Q: What does r2SCAN give for La6Ni6P17 (I-43m)?
A: The shear modulus μ is 64.3 GPa, the E is 161 GPa, the negative ratio of transverse to axial strain is 0.25, the crystallographic density Dx is 5.37 g cm⁻³, the bulk modulus B is 106 GPa and the universal anisotropic index is 0.11.

Q: What does r2SCAN give for LaSbO4 (C2/c)?
A: The shear modulus μ is 64.8 GPa, the E is 168 GPa, the negative ratio of transverse to axial strain is 0.29, the crystallographic density Dx is 6.43 g cm⁻³, the bulk modulus B is 132 GPa and the universal anisotropic index is 0.45.